B4C (Cm, No. 8), interstitial Co by DD-RSH-CAM => minimum Co–B interatomic distance in charge state +2 2.02 angstrom, minimum Co–B interatomic distance in charge state +1 2.02 angstrom, minimum Co–B interatomic distance in charge state 0 1.95 angstrom, minimum Co–B interatomic distance in charge state -1 1.89 angstrom